| crystal | symmetry | case | theory | remark | result |
|---|---|---|---|---|---|
| LuIn3C3 | P63/mmc | - | PBEsol | - | G_H 80.43 GPa; polycrystalline Young's modulus (Hill) 198.4 GPa; single-crystal elastic constant C11 266.0 GPa; single-crystal elastic constant C12 96.51 GPa; single-crystal elastic constant C13 57.66 GPa |
| Lu2ScO2 | I4/mmm | on the lattice of Lu2BiO2 | PBEsol | doubtful: a control may not isolate what it is meant to, or may not be quite as described | G_H 28.82 GPa; polycrystalline Young's modulus (Hill) 73.02 GPa |
| Pd3NiGe4 | Pm | - | MACE-MPA-0 (machine-learned potential) | - | G_H 41.12 GPa; polycrystalline Young's modulus (Hill) 110.2 GPa; Poisson's ratio (Voigt–Reuss–Hill average) 0.340; polycrystalline longitudinal sound velocity 4.395 km/s; S-wave velocity of the polycrystalline material 2.164 km/s; Debye temperature (elastic) 288.3 K |
| Hf6WSi | #200 | - | SevenNet-0 (machine-learned potential) | - | G_H 31.96 GPa; polycrystalline Young's modulus (Hill) 88.46 GPa; single-crystal elastic constant C11 173.7 GPa; single-crystal elastic constant C12 103.7 GPa; single-crystal elastic constant C44 30.10 GPa; Poisson's ratio (Voigt–Reuss–Hill average) 0.384 |
| TiV2MoO6 | #146 | - | MACE-MPA-0 (machine-learned potential) | doubtful: it relaxed to a cell whose proportions differ from the given one's by over 8% | G_H 63.01 GPa; polycrystalline Young's modulus (Hill) 169.8 GPa; single-crystal elastic constant C11 270.1 GPa; single-crystal elastic constant C12 150.7 GPa; single-crystal elastic constant C13 155.5 GPa; single-crystal elastic constant C33 216.2 GPa |
| MnCoIn | #107 | - | PET-OMat-S (machine-learned potential) | - | G_H 51.18 GPa; polycrystalline Young's modulus (Hill) 132.9 GPa; single-crystal elastic constant C11 151.1 GPa; single-crystal elastic constant C12 85.35 GPa; single-crystal elastic constant C13 93.77 GPa; single-crystal elastic constant C33 138.2 GPa |
| LiO2I | #63 | - | MACE-MPA-0+D3(BJ) (machine-learned potential) | - | G_H 14.53 GPa; polycrystalline Young's modulus (Hill) 38.28 GPa; Poisson's ratio (Voigt–Reuss–Hill average) 0.317 |
| Sr3ZrTi2O9 | #164 | - | PBEsol | - | G_H 104.9 GPa; polycrystalline Young's modulus (Hill) 262.4 GPa; single-crystal elastic constant C11 312.2 GPa; single-crystal elastic constant C12 105.8 GPa; single-crystal elastic constant C13 112.6 GPa |
| OsF2I2 | #65 | - | rVV10 | - | G_H 14.72 GPa; polycrystalline Young's modulus (Hill) 36.09 GPa; ω_max(Γ) of the simulation cell 521.0 cm⁻¹; Poisson's ratio (Voigt–Reuss–Hill average) 0.226 |
| RuAuNi4Si6 | #25 | - | SevenNet-l3i5 (machine-learned potential) | - | G_H 33.07 GPa; polycrystalline Young's modulus (Hill) 92.64 GPa; Poisson's ratio (Voigt–Reuss–Hill average) 0.401; polycrystalline longitudinal sound velocity 5.077 km/s; S-wave velocity of the polycrystalline material 2.069 km/s; Debye temperature (elastic) 300.0 K |
| SrNiSO6 | #149 | - | MACE-MPA-0+D3(BJ) (machine-learned potential) | - | G_H 53.89 GPa; polycrystalline Young's modulus (Hill) 139.7 GPa; single-crystal elastic constant C11 251.3 GPa; single-crystal elastic constant C12 107.9 GPa; single-crystal elastic constant C13 52.83 GPa; single-crystal elastic constant C33 152.0 GPa |
| PbCd2SnSe4 | #47 | - | SevenNet-l3i5 (machine-learned potential) | - | G_H 23.18 GPa; polycrystalline Young's modulus (Hill) 60.69 GPa; Poisson's ratio (Voigt–Reuss–Hill average) 0.309; polycrystalline longitudinal sound velocity 3.497 km/s; S-wave velocity of the polycrystalline material 1.839 km/s; Debye temperature (elastic) 206.0 K |
| HfTiTa2Si8 | P2 | - | PET-OMat-S (machine-learned potential) | - | G_H 109.4 GPa; polycrystalline Young's modulus (Hill) 266.8 GPa; Poisson's ratio (Voigt–Reuss–Hill average) 0.220; polycrystalline longitudinal sound velocity 6.358 km/s; S-wave velocity of the polycrystalline material 3.812 km/s; Debye temperature (elastic) 509.7 K |
| Mg2Hg3Zn2S7 | #160 | - | SevenNet-0 (machine-learned potential) | - | G_H 17.34 GPa; polycrystalline Young's modulus (Hill) 46.93 GPa; single-crystal elastic constant C11 80.27 GPa; single-crystal elastic constant C12 40.96 GPa; single-crystal elastic constant C13 36.34 GPa; single-crystal elastic constant C33 92.63 GPa |
| Zr6WSb2 | #189 | - | PET-OMat-S (machine-learned potential) | - | G_H 43.01 GPa; polycrystalline Young's modulus (Hill) 114.0 GPa; single-crystal elastic constant C11 162.3 GPa; single-crystal elastic constant C12 86.27 GPa; single-crystal elastic constant C13 86.24 GPa; single-crystal elastic constant C33 136.9 GPa |
| KHF2 | #166 | - | PBEsol | - | G_H 5.33 GPa; polycrystalline Young's modulus (Hill) 14.87 GPa; single-crystal elastic constant C11 30.87 GPa; single-crystal elastic constant C12 15.84 GPa; single-crystal elastic constant C13 19.85 GPa |